GGA-PBEsol predicts that Sc2In3YN6 (C2/m) has an enthalpy of formation of -0.88 eV atom⁻¹.
rMS-RPBEl gives Na2HfF6 (P-31m) an enthalpy of formation of -3.27 eV atom⁻¹.
r²SCAN gives WMoO6 (R3m) an enthalpy of formation of -2.17 eV atom⁻¹.
r²SCAN predicts that TaW4 (I4/m) has an enthalpy of formation of -0.08 eV atom⁻¹.